Compound	Functional	Remark	Result
Re adatom on freestanding O-doped divacancy graphene with 4 O atoms substituted at the vacancy edge	RPBE on r²SCAN+rVV10 geometries	the same calculation in r2SCAN+rVV10 missed its lab check; a lower state that displaces an atom of the sheet isn't counted	energy relative to an adatom on the pristine sheet (at its deepest site) -2.21 eV
single Re atom on defective monolayer h-BN (free-standing, 4-atom vacancy: one B and its three first neighbours)	rev-vdW-DF2 on r²SCAN+rVV10 geometries	the same calculation in r2SCAN+rVV10 missed its lab check; the path didn't fully converge	energy relative to an adatom on the pristine sheet (at the transition state for passing through) -3.11 eV
one Re atom on free-standing monolayer 1H-MoS2 with one S vacancy in the upper face	rev-vdW-DF2 on r²SCAN+rVV10 geometries	the same calculation in r2SCAN+rVV10 missed its lab check	energy relative to an adatom on the pristine sheet (at the transition state for passing through) 0.41 eV